Computed values

[RPBE//rev-vdW-DF2] CH3C(CH)(CH2)NH2(ad) → CH3C(C)(CH2)NH2(ad) + H(ad) on β-Mo2N(001) (Mo/N-terminated) (remark: not checked against measurements): ΔE_rxn (species adsorbed separately) = -0.17 eV
[ωB97X-D3(BJ)] gaseous InH3(py), name: trihydrido(pyridine)indium: zero-point energy EZP = 2.986 eV
[scalar-relativistic LDA] isolated neutral Cu–Ta diatomic system, lowest-lying state found, measured from the free-atom dissociation limit (remark: not checked against measurements; lacks spin-orbit coupling, which matters here): interatomic potential energy U(r) at r = 1 Å = 140.8 eV, interatomic potential energy U(r) at r = 1.1 Å = 84.79 eV, interatomic potential energy U(r) at r = 1.2 Å = 50.99 eV, interatomic potential energy U(r) at r = 1.3 Å = 30.49 eV, interatomic potential energy U(r) at r = 1.4 Å = 18.01 eV, interatomic potential energy U(r) at r = 1.5 Å = 10.34 eV
[r2SCAN-D4//ωB97X-D3(BJ)] the gas-phase dissociation Sn(O)Me2 → SnMe2 + O (remark: not checked against measurements): dissociation energy at 0 K = 3.80 eV